Simulation summary

compound; symmetry; functional; result; expt.
LiCaBN2; I-4m2, no. 119; N12; "C33 101.4 GPa; C44 6.46 GPa; ν_H 0.405; longitudinal sound velocity v_l (polycrystalline) 6.801 km s⁻¹; speed of sound (shear waves, polycrystal) 2.715 km s⁻¹; elastic-constant Debye temperature T_D 365.6 K"; -
MoNi4; R-3m, no. 166; DFT-PBEsol; "C33 415.8 GPa; C44 88.53 GPa; max. atomic spin moment m_s 0.556 μ_B; ν_H 0.353; longitudinal sound velocity v_l (polycrystalline) 5.837 km s⁻¹; speed of sound (shear waves, polycrystal) 2.780 km s⁻¹"; -
La2RhCuC; P4/mmm, no. 123; DFT-PBEsol; "C33 327.0 GPa; C44 19.66 GPa; direction-averaged ω_p 3.919 eV; Drude ħω_p (ab-plane component) 3.732 eV; Drude plasma energy ħω_p along the c axis 4.269 eV; product of resistivity and electron mean free path, averaged over directions 17.86 10⁻¹⁶ Ω m²"; -
4H-silicon carbide; -; DFT (r2SCAN); "C33 578.2 GPa; C44 173.0 GPa; ν_H 0.155; calculated Vickers hardness (empirical relation) 30.76 GPa; longitudinal sound velocity v_l (polycrystalline) 12.44 km s⁻¹; speed of sound (shear waves, polycrystal) 7.947 km s⁻¹"; "C33 553 GPa (4H, 300 K), C44 169 GPa (hexagonal (4H, 6H), single crystal, one value given for both 4H and 6H), Poisson's ratio 0.14 (4H), Knoop hardness 23.9 GPa (4-layer polytype, ceramic, 300 g load, mixed 4H/6H, powder with 0.98 wt% O, 3.12 g/cm3), longitudinal speed of sound 13.5 km/s (4H); SiC (phase not stated): transverse speed of sound 7640 m/s (ceramic, density 3.1 g/cm3, acoustic microscopy pulse echo)"
LaRh2P2; I4/mmm, no. 139; DFT-PBEsol; "C33 82.76 GPa; C44 24.01 GPa; direction-averaged ω_p 4.606 eV; Drude ħω_p (ab-plane component) 4.348 eV; Drude plasma energy ħω_p along the c axis 5.083 eV; product of resistivity and electron mean free path, averaged over directions 11.33 10⁻¹⁶ Ω m²"; -
Ca2AgCd; P4/mmm, no. 123; DFT-PBEsol; "C33 52.62 GPa; C44 26.66 GPa; direction-averaged ω_p 5.965 eV; Drude ħω_p (ab-plane component) 6.043 eV; Drude plasma energy ħω_p along the c axis 5.806 eV; product of resistivity and electron mean free path, averaged over directions 10.39 10⁻¹⁶ Ω m²"; -
CaNiRuGe2; I-4m2, no. 119; DFT-PBEsol; "C33 167.9 GPa; C44 62.39 GPa; direction-averaged ω_p 3.988 eV; Drude ħω_p (ab-plane component) 3.672 eV; Drude plasma energy ħω_p along the c axis 4.554 eV; product of resistivity and electron mean free path, averaged over directions 16.97 10⁻¹⁶ Ω m²"; -
Ta3Nb2; R-3m, no. 166; DFT-PBEsol; "C33 287.2 GPa; C44 62.95 GPa; ν_H 0.359; longitudinal sound velocity v_l (polycrystalline) 4.509 km s⁻¹; speed of sound (shear waves, polycrystal) 2.113 km s⁻¹; elastic-constant Debye temperature T_D 272.4 K"; -
CaPbSeO6; P312; HISS+SOC; "C33 118.5 GPa; C44 41.74 GPa; ν_H 0.296; longitudinal sound velocity v_l (polycrystalline) 5.475 km s⁻¹; speed of sound (shear waves, polycrystal) 2.946 km s⁻¹; elastic-constant Debye temperature T_D 417.8 K"; -
Ca4Zn; I4/m; DFT-PBEsol; "C33 48.55 GPa; C44 16.53 GPa; ν_H 0.298; longitudinal sound velocity v_l (polycrystalline) 3.982 km s⁻¹; speed of sound (shear waves, polycrystal) 2.136 km s⁻¹; elastic-constant Debye temperature T_D 220.2 K"; -
AgRhTe2; R-3m; DFT (r2SCAN); "C33 178.1 GPa; C44 4.07 GPa; ν_H 0.394"; -
Ca2Au2PSb; P3m1, no. 156; DFT-PBEsol; "C33 54.92 GPa; C44 29.37 GPa; ν_H 0.283; longitudinal sound velocity v_l (polycrystalline) 3.603 km s⁻¹; speed of sound (shear waves, polycrystal) 1.981 km s⁻¹; elastic-constant Debye temperature T_D 233.4 K"; -
GaAlPN; P-4m2, no. 115; DFT (r2SCAN); "C33 181.4 GPa; C44 97.30 GPa; ν_H 0.253; calculated Vickers hardness (empirical relation) 11.40 GPa; longitudinal sound velocity v_l (polycrystalline) 7.659 km s⁻¹; speed of sound (shear waves, polycrystal) 4.406 km s⁻¹"; -
CdZn2S3; I-4m2; DFT (LDA); "C33 108.1 GPa; C44 40.37 GPa; ν_H 0.337; longitudinal sound velocity v_l (polycrystalline) 5.061 km s⁻¹; speed of sound (shear waves, polycrystal) 2.508 km s⁻¹; elastic-constant Debye temperature T_D 308.2 K"; -
BaMoBiO6; P312; DFT-PBEsol; "C33 69.96 GPa; C44 22.82 GPa; ν_H 0.354; longitudinal sound velocity v_l (polycrystalline) 4.175 km s⁻¹; speed of sound (shear waves, polycrystal) 1.987 km s⁻¹; elastic-constant Debye temperature T_D 261.9 K"; -
NiPd5; P-62m; DFT-PBEsol; "C33 302.6 GPa; C44 38.06 GPa; ν_H 0.376; longitudinal sound velocity v_l (polycrystalline) 4.862 km s⁻¹; speed of sound (shear waves, polycrystal) 2.169 km s⁻¹; elastic-constant Debye temperature T_D 302.0 K"; -
Ti2Zn2InGa; P-6m2; DFT-PBEsol; "C33 197.5 GPa; C44 82.05 GPa; direction-averaged ω_p 1.720 eV; Drude ħω_p (ab-plane component) 1.603 eV; Drude plasma energy ħω_p along the c axis 1.933 eV; product of resistivity and electron mean free path, averaged over directions 54.03 10⁻¹⁶ Ω m²"; -
ScPdIn5; P4/mmm, no. 123; DFT-PBEsol; "C33 120.3 GPa; C44 23.29 GPa; ν_H 0.333; longitudinal sound velocity v_l (polycrystalline) 3.772 km s⁻¹; speed of sound (shear waves, polycrystal) 1.887 km s⁻¹; elastic-constant Debye temperature T_D 225.6 K"; -
Co2In2Ge; P-3m1, no. 164; DFT-PBEsol; "C33 173.2 GPa; C44 81.38 GPa; ν_H 0.303; longitudinal sound velocity v_l (polycrystalline) 4.875 km s⁻¹; speed of sound (shear waves, polycrystal) 2.594 km s⁻¹; elastic-constant Debye temperature T_D 344.9 K"; -
ZrTi2S5Se; P3m1, no. 156; rVV10; "C33 46.15 GPa; C44 11.40 GPa; ν_H 0.240"; -
ScPt6Al; P4/mmm; DFT-PBEsol; "C33 336.0 GPa; C44 124.4 GPa; ν_H 0.320; longitudinal sound velocity v_l (polycrystalline) 4.644 km s⁻¹; speed of sound (shear waves, polycrystal) 2.391 km s⁻¹; elastic-constant Debye temperature T_D 323.2 K"; -
V2Mo3; R-3m, no. 166; DFT-PBEsol; "C33 337.4 GPa; C44 118.5 GPa; direction-averaged ω_p 6.582 eV; Drude ħω_p (ab-plane component) 6.712 eV; Drude plasma energy ħω_p along the c axis 6.315 eV; product of resistivity and electron mean free path, averaged over directions 7.419 10⁻¹⁶ Ω m²"; -
CdSb2; I4122, no. 98; SG4; "C33 65.61 GPa; C44 22.97 GPa; ν_H 0.346"; -
Sr4La2AlInO2; I4/mmm, no. 139; DFT-PBEsol; "C33 104.5 GPa; C44 40.97 GPa; ν_H 0.219; longitudinal sound velocity v_l (polycrystalline) 4.447 km s⁻¹; speed of sound (shear waves, polycrystal) 2.668 km s⁻¹; elastic-constant Debye temperature T_D 296.4 K"; -
YScOSe2; P4/nmm, no. 129; DFT-PBEsol; "C33 112.3 GPa; C44 12.09 GPa; ν_H 0.333; longitudinal sound velocity v_l (polycrystalline) 4.714 km s⁻¹; speed of sound (shear waves, polycrystal) 2.358 km s⁻¹; elastic-constant Debye temperature T_D 290.0 K"; -
Ti2WB6; R-3m, no. 166; DFT-PBEsol; "C33 492.8 GPa; C44 258.4 GPa; ν_H 0.169; longitudinal sound velocity v_l (polycrystalline) 9.140 km s⁻¹; speed of sound (shear waves, polycrystal) 5.766 km s⁻¹; elastic-constant Debye temperature T_D 929.3 K"; -
Zr7Au; P4/mmm; DFT-PBEsol; "C33 133.0 GPa; C44 42.06 GPa; ν_H 0.350; longitudinal sound velocity v_l (polycrystalline) 4.322 km s⁻¹; speed of sound (shear waves, polycrystal) 2.076 km s⁻¹; elastic-constant Debye temperature T_D 251.8 K"; -
TiNbSi2As2; P4mm; DFT-PBEsol; "C33 309.1 GPa; C44 101.0 GPa; direction-averaged ω_p 3.489 eV; Drude ħω_p (ab-plane component) 4.010 eV; Drude plasma energy ħω_p along the c axis 2.086 eV; product of resistivity and electron mean free path, averaged over directions 20.18 10⁻¹⁶ Ω m²"; -
Ba2Al2Se5; P-3m1, no. 164; rVV10; "C33 79.64 GPa; C44 25.49 GPa; ν_H 0.399"; -
Hf2PtSSe5; P3m1; rVV10; "C33 39.14 GPa; C44 12.16 GPa; ν_H 0.244"; -
TiSnPtTe6; P3m1, no. 156; rVV10; "C33 45.75 GPa; C44 8.01 GPa; ν_H 0.348"; -
GaGeO3; P-31m; DFT-PBEsol; "C33 171.6 GPa; C44 35.38 GPa; ν_H 0.304; longitudinal sound velocity v_l (polycrystalline) 6.427 km s⁻¹; speed of sound (shear waves, polycrystal) 3.410 km s⁻¹; elastic-constant Debye temperature T_D 486.4 K"; -